Calculated properties

With DFT-r2SCAN, we obtain for interstitial H in amorphous In-Nb-O with an In/Nb atomic ratio of 5/1 (remark: a learned potential made the glass; not checked against measurements; leaves out levels buried in the valence band; some of its traps are shallow in r2SCAN, and may ionise in a larger cell) a σ across sites of the filled Kohn–Sham defect level (charge -1), hydroxyl with a trapped electron pair of 0.25 eV. With DFT-r2SCAN, we obtain for an O vacancy holding one H in amorphous Sn-Zn oxide (Sn:Zn = 2:1) (remark: a learned potential made the glass; not checked against measurements; leaves out levels buried in the valence band; some of its traps are shallow in r2SCAN, and may ionise in a larger cell) a σ of the occupied KS defect level over sites, charge -1 of 0.44 eV. Calculations on interstitial H in amorphous In-Ge-O with an In/Ge atomic ratio of 5/1 with DFT-r2SCAN (remark: a learned potential made the glass; not checked against measurements; leaves out levels buried in the valence band; some of its traps are shallow in r2SCAN, and may ionise in a larger cell) yield a σ across sites of the filled Kohn–Sham defect level (charge -1), hydroxyl with a trapped electron pair of 0.23 eV. Calculations on interstitial H in amorphous In-Y-O with an In/Y atomic ratio of 5/1 with DFT-r2SCAN (remark: a learned potential made the glass; not checked against measurements; leaves out levels buried in the valence band; some of its traps are shallow in r2SCAN, and may ionise in a larger cell) yield a σ across sites of the filled Kohn–Sham defect level (charge -1), hydroxyl with a trapped electron pair of 0.25 eV.